DFT results

Crystal; System; Theory; Remark; Result
bare (-111) surface of monoclinic HfO2; "surface Hf atom (bonded to 6 O, and to S of the adsorbate; 1.3 Å below the adsorbate-free surface's top heavy atom) beside reacted H2S (split into SH (on Hf) and H (on O)), areal coverage of 0.76 per square nanometer"; r2SCAN ΔSCF on r2SCAN+rVV10 geometries; "its lab check passed, but had no case like this; other products may be lower; less sure for a transition metal in a compound"; "Hf 4f7/2 core-level shift with respect to the substrate line -0.11 eV; ΔBE_initial(Hf 4f7/2) vs. substrate peak -0.10 eV; Hf 4f7/2 XPS shift due to final-state effects, measured from the substrate's own peak -0.01 eV"
(101) face of alpha-cristobalite SiO2 carrying 4.9 hydroxyls per square nanometre as single silanols; "Hf atom (in Br3Hf; bonded to 3 Br, and to 2 O of the surface) of the adsorbed product of the step O-H* + HfBr4 → O-HfBr3* + HBr, areal coverage of 0.61 per square nanometer"; PBEsol ΔSCF on r2SCAN+rVV10 geometries; "not checked against measurements; the product may have lower forms; less sure for a transition metal in a compound"; Hf 4f7/2 binding energy shift relative to Hf bonded to 4 Br in gas-phase HfBr4 -0.81 eV
F-covered Si(100)-p(2×1) with all dimers doubly occupied (one F per dimer Si); Hf atom (bonded to 4 Cl, and to F of the surface) of intact adsorbed HfCl4, areal coverage of 0.85 per square nanometer; r2SCAN ΔSCF on r2SCAN+rVV10 geometries; "not checked against measurements; at best metastable, as a reacted form is lower; less sure, as electrons probably drifted into a level that the hole pulls down; less sure for a transition metal in a compound"; "Hf 4f7/2 binding energy shift relative to Hf bonded to 4 Cl in gas-phase HfCl4 -0.92 eV; final-state component ΔE_final of the Hf 4f7/2 shift from Hf bonded to 4 Cl in HfCl4 gas -1.32 eV"
pristine anatase TiO2(101); "Hf atom (in Cl2Hf; bonded to 2 Cl, and to 4 O of the surface) of the adsorbed product of the step HfCl3* → HfCl2* + Cl* (earlier: HfCl4 dissociates at its bond to Cl), areal coverage of 0.86 per square nanometer"; r2SCAN ΔSCF on r2SCAN+rVV10 geometries; "not checked against measurements; the product may have lower forms; less sure for a transition metal in a compound"; "Hf 4f7/2 binding energy shift relative to Hf bonded to 4 Cl in gas-phase HfCl4 -2.02 eV; ΔBE_initial(Hf 4f7/2) vs. Hf bonded to 4 Cl in HfCl4(g) -0.68 eV; final-state component ΔE_final of the Hf 4f7/2 shift from Hf bonded to 4 Cl in HfCl4 gas -1.34 eV"
AlN (10-10) face with all top aluminum sites singly occupied by OH and all top nitrogen sites singly occupied by hydrogen; Hf atom (bonded to 4 Cl, and to 2 O of the surface) of intact adsorbed HfCl4, areal coverage of 1.08 per square nanometer; PBEsol ΔSCF on r2SCAN+rVV10 geometries; "not checked against measurements; the surface is metastable, as it has a lower form; less sure for a transition metal in a compound"; Hf 4f7/2 binding energy shift relative to Hf bonded to 4 Cl in gas-phase HfCl4 -2.41 eV
β-Si3N4(0001) with 6.0 NH2 and 6.0 NH per nm²; "Hf atom (in C7H14HfN3; bonded to 3 N and 5 C, and to N of the surface) of the adsorbed product of the step N-Hf(C5H5)(NMe2)2* + N2H4 → N-Hf(C5H5)(NMe2)(NHNH2)* + HNMe2 (earlier: HfCp(NMe2)3 binds at N-H and loses NMe2 as HNMe2), coverage 0.67 per nm²"; HSE06 ΔSCF on r2SCAN+rVV10 geometries; "not checked against measurements; the product may have lower forms; less sure for a transition metal in a compound"; Hf 4f7/2 core-level shift relative to Hf bonded to 3 N and 5 C in gas-phase HfCp(NMe2)3 -0.78 eV
hydroxylated monoclinic ZrO2 (-111) facet with 4.5 μ-OH groups per nm²; Hf atom (bonded to 4 Cl, and to 2 O of the surface) of intact adsorbed HfCl4, areal coverage of 0.75 per square nanometer; r2SCAN ΔSCF on r2SCAN+rVV10 geometries; "not checked against measurements; a bond of the surface opens; less sure for a transition metal in a compound"; "Hf 4f7/2 binding energy shift relative to Hf bonded to 4 Cl in gas-phase HfCl4 -2.52 eV; ΔBE_initial(Hf 4f7/2) vs. Hf bonded to 4 Cl in HfCl4(g) -1.31 eV; final-state component ΔE_final of the Hf 4f7/2 shift from Hf bonded to 4 Cl in HfCl4 gas -1.21 eV"
bare Pt(111); "Hf atom (in Cl3Hf; bonded to 3 Cl, and to 3 Pt of the surface) of the adsorbed product of the step HfCl4 → HfCl3* + Cl*, coverage 0.94 per nm²"; RPBE ΔSCF on r2SCAN+rVV10 geometries; "not checked against measurements; the program warned about the relaxation's electronic state; the product may have lower forms; less sure for a transition metal in a compound"; ΔBE(Hf 4f7/2) vs. Hf bonded to 4 Cl in gas-phase HfCl4, after adding the work function Φ of the adsorbate-free surface -2.89 eV
non-crystalline Al2O3 carrying 7.2 OH per nm² of surface; "Hf atom (in Cl3Hf; bonded to 3 Cl, and to 3 O of the surface) of the adsorbed product of the step O-H* + HfCl4 → O-HfCl3* + HCl, areal coverage of 0.90 per square nanometer"; HSE06 ΔSCF on r2SCAN+rVV10 geometries; "not checked against measurements; one small patch, and a learned potential made the glass; the surface is metastable, as it has a lower form; the product may have lower forms; less sure for a transition metal in a compound"; Hf 4f7/2 binding energy shift relative to Hf bonded to 4 Cl in gas-phase HfCl4 -2.04 eV
non-crystalline InGaZnO4 carrying 6.9 OH per nm² of surface; "Hf atom (in Cl2Hf; bonded to 2 Cl, and to 2 O of the surface) of the adsorbed product of the step O-H* + O-HfCl3* → (O)2HfCl2* + HCl (earlier: HfCl4 binds at O-H and loses Cl as HCl), areal coverage of 0.86 per square nanometer"; PBEsol ΔSCF on r2SCAN+rVV10 geometries; "not checked against measurements; one small patch, and a learned potential made the glass; the surface is metastable, as it has a lower form; the product may have lower forms; less sure for a transition metal in a compound"; Hf 4f7/2 binding energy shift relative to Hf bonded to 4 Cl in gas-phase HfCl4 -3.36 eV
O-terminated TiN(111) (1 ML of O on the sites of the next N layer, with H on one third of the O atoms); "Hf atom (in Cl3Hf; bonded to 3 Cl, and to 3 O of the surface) of the adsorbed product of the step O-H* + HfCl4 → O-HfCl3* + HCl, areal coverage of 1.08 per square nanometer"; RPBE ΔSCF on r2SCAN+rVV10 geometries; "not checked against measurements; an idealized termination; the product may have lower forms; less sure for a transition metal in a compound"; ΔBE(Hf 4f7/2) vs. Hf bonded to 4 Cl in gas-phase HfCl4, after adding the work function Φ of the adsorbate-free surface -4.02 eV
bare Rh(111) slab; Hf atom (bonded to 3 N and 5 C) of intact adsorbed HfCp(NMe2)3, areal coverage of 1.01 per square nanometer; r2SCAN ΔSCF on r2SCAN+rVV10 geometries; "not checked against measurements; less sure for a transition metal in a compound"; "core-level Hf 4f7/2 binding-energy shift (relative to Hf bonded to 3 N and 5 C in gaseous HfCp(NMe2)3, after adding the adsorbate-free surface's work function) 0.62 eV; initial-state part of the Hf 4f7/2 shift (relative to Hf bonded to 3 N and 5 C in gaseous HfCp(NMe2)3, after adding the adsorbate-free surface's work function) 2.89 eV; final-state (screening) part of the Hf 4f7/2 shift (relative to Hf bonded to 3 N and 5 C in gaseous HfCp(NMe2)3, after adding the adsorbate-free surface's work function) -2.27 eV"